{"compound": "RbLuSeTe", "space_group": "Pmm2", "method": "PW91", "remark": "doubtful: it includes the strain energy of another functional's geometry", "ΔE_f [eV/atom]": -1.34}
{"compound": "Ti2VC2N", "space_group": "I4mm", "method": "PBE", "remark": "doubtful: it includes the strain energy of another functional's geometry", "ΔE_f [eV/atom]": -1.00}
{"compound": "Cu2SiO4", "space_group": "I-42m", "method": "SevenNet-l3i5 (machine-learned potential)", "remark": "not the ground state", "ΔE_f [eV/atom]": -1.39}
{"compound": "PbSi7", "space_group": "Pm, monoclinic", "method": "PBE", "ΔE_f [eV/atom]": 0.17}
{"compound": "Ba2TiRuO6", "space_group": "Amm2", "method": "r²SCAN", "remark": "doubtful: it includes the strain energy of another functional's geometry", "ΔE_f [eV/atom]": -2.75}
{"compound": "ordered Zr1.5Ti0.5N", "space_group": "Imma, orthorhombic", "system": "Ima2 order", "method": "WC", "remark": "doubtful: it includes the strain energy of another functional's geometry", "ΔE_f [eV/atom]": -1.37}
{"compound": "RuPdGeSi", "space_group": "Pmn21, orthorhombic", "method": "vdW-DF-cx", "remark": "doubtful: it includes the strain energy of another functional's geometry", "ΔE_f [eV/atom]": -0.44}
{"compound": "MnCl2", "space_group": "P-3m1, trigonal", "method": "PBE+D2", "remark": "not the ground state", "ΔE_f [eV/atom]": -1.15, "observed": "MnCl2 (R-3m): formation enthalpy -482.4 kJ/mol, or -1.667 eV/atom (298 K)"}
{"compound": "Ga2InAsSb2", "space_group": "P3m1, trigonal", "method": "PET-OMat-S (machine-learned potential)", "ΔE_f [eV/atom]": -0.13}
{"compound": "ordered InGa0.5Al0.5O3", "space_group": "Cm, monoclinic", "method": "PBE", "remark": "doubtful: it includes the strain energy of another functional's geometry", "ΔE_f [eV/atom]": -1.86}
{"compound": "ordered Ge0.1Si0.9", "space_group": "R3m, rhombohedral", "method": "SevenNet-0 (machine-learned potential)", "ΔE_f [eV/atom]": 0.00}
{"compound": "Li2SrNb2O7", "space_group": "I4/mmm", "method": "PBEsol", "ΔE_f [eV/atom]": -2.79}
{"compound": "TaMo7N8", "space_group": "P3m1, trigonal", "method": "PET-OMat-S (machine-learned potential)", "ΔE_f [eV/atom]": -0.56}
{"compound": "Sr2Hg2CTe", "space_group": "P-6, hexagonal", "method": "MACE-MPA-0 (machine-learned potential)", "ΔE_f [eV/atom]": -0.08}
{"compound": "K5NaSe3", "space_group": "P-62m", "method": "PET-MAD-S 1.6+D3(BJ) (machine-learned potential)", "ΔE_f [eV/atom]": -1.16}
{"compound": "GdCo9Ge4", "space_group": "I4/mcm, tetragonal", "method": "PBE+U", "ΔE_f [eV/atom]": -0.25}